{"compound": "CaMg14TiO16", "space_group": "Pmmm", "method": "HSE06", "calculated band gap [eV]": 1.40}